Calculated properties

## monoclinic Cu2SiS3 (space group Cc, No. 9)
perturbation theory (r2SCAN) results
electronic permittivity, as AMSET was given it: 7.9

## Na5InS4 (space group P2_1/m, No. 11)
perturbation theory (r2SCAN) results
electronic permittivity, as AMSET was given it: 3.8

## Sn3S4 (space group C2/m, No. 12)
perturbation theory (r2SCAN) results
electronic permittivity, as AMSET was given it: 13.1

## Ga2SiS (space group I-42d), temperature: 900, bands: hse06, carriers: holes, doping: 19
perturbation theory (r2SCAN) results
electronic permittivity, as AMSET was given it: 10.2

## InGeTe3 (space group P-31m, No. 162)
perturbation theory (r2SCAN) results
electronic permittivity, as AMSET was given it: 11.8

## AgZnGaSe3 (space group Cm)
perturbation theory (r2SCAN) results
electronic permittivity, as AMSET was given it: 7.5

## RbK2Ag3As2 (space group R-3m, No. 166), temperature: 600, bands: hse06, carriers: holes, doping: 19
perturbation theory (r2SCAN) results
electronic permittivity, as AMSET was given it: 7.3

## HgCd3Se4 (space group P-43m)
perturbation theory (r2SCAN) results
electronic permittivity, as AMSET was given it: 7.8

## Be5Te3Se2 (space group C2, No. 5), temperature: 600, bands: hse06, carriers: holes, doping: 19
perturbation theory (r2SCAN) results
electronic permittivity, as AMSET was given it: 6.5

## AgIn5Se8 (space group P-42m, No. 111)
perturbation theory (r2SCAN) results
electronic permittivity, as AMSET was given it: 7.3

## Bi4CdSe7 (space group P-3m1, No. 164)
perturbation theory (r2SCAN) results
electronic permittivity, as AMSET was given it: 14.4

## Hg2Zn2TeS3 (space group C2, No. 5)
perturbation theory (r2SCAN) results
electronic permittivity, as AMSET was given it: 8.0

## Bi3Se4Br (space group C2/m, No. 12)
perturbation theory (r2SCAN) results
electronic permittivity, as AMSET was given it: 11.4

## Cs2Cd2S3 (space group C2/m, No. 12)
perturbation theory (r2SCAN) results
electronic permittivity, as AMSET was given it: 4.4

## Al2SbP (space group I-42d)
perturbation theory (r2SCAN) results
electronic permittivity, as AMSET was given it: 9.1

## SiS2 (space group P2_1/c, No. 14)
perturbation theory (r2SCAN) results
electronic permittivity, as AMSET was given it: 4.4

## Ag2ZnSiTe3S (space group Cm, No. 8)
perturbation theory (r2SCAN) results
electronic permittivity, as AMSET was given it: 8.6

## Ca3SnF2 (space group Cmcm, No. 63)
perturbation theory (r2SCAN) results
electronic permittivity, as AMSET was given it: 9.1

## LuCuO3 (space group Pnma, No. 62)
perturbation theory (r2SCAN+U) results
electronic permittivity, as AMSET was given it: 8.7

## K8As2Te (space group R-3m), temperature: 600, bands: hse06, carriers: electrons, doping: 19
perturbation theory (r2SCAN) results
electronic permittivity, as AMSET was given it: 4.9

## Cu2ZnGeTe2S2 (space group Pmn2_1, No. 31)
perturbation theory (r2SCAN) results
electronic permittivity, as AMSET was given it: 9.9

## hexagonal GaS
perturbation theory (r2SCAN) results
electronic permittivity, as AMSET was given it: 5.9

## Na3InO3 (space group P-1)
perturbation theory (r2SCAN) results
electronic permittivity, as AMSET was given it: 3.1

## HgIn4P4S (space group I-4, No. 82), temperature: 900, bands: hse06, carriers: holes, doping: 19
perturbation theory (r2SCAN) results
electronic permittivity, as AMSET was given it: 10.2

## WSe2 (space group R3m, No. 160)
perturbation theory (r2SCAN) results
electronic permittivity, as AMSET was given it: 11.7

## Mg4GeSi (space group R-3m), temperature: 300, bands: hse06, carriers: holes, doping: 19
perturbation theory (r2SCAN) results
electronic permittivity, as AMSET was given it: 12.8

## Ba3SbBO3 (space group P6_3/mmc, No. 194)
perturbation theory (r2SCAN) results
electronic permittivity, as AMSET was given it: 5.0

## Mg2HgTe3 (space group Imm2, No. 44), temperature: 600, bands: hse06, carriers: electrons, doping: 19
perturbation theory (r2SCAN) results
electronic permittivity, as AMSET was given it: 6.6

## sulvanite-type Cu3VTe4 (space group P-43m)
perturbation theory (r2SCAN) results
electronic permittivity, as AMSET was given it: 10.6

## HgCd2Te3 (space group Cc)
perturbation theory (r2SCAN) results
electronic permittivity, as AMSET was given it: 9.2

## La2ZnO4 (space group Pnma, No. 62)
perturbation theory (r2SCAN) results
electronic permittivity, as AMSET was given it: 3.9

## Cd3BeS4 (space group Pmn2_1, No. 31), temperature: 900, bands: hse06, carriers: holes, doping: 19
perturbation theory (r2SCAN) results
electronic permittivity, as AMSET was given it: 5.4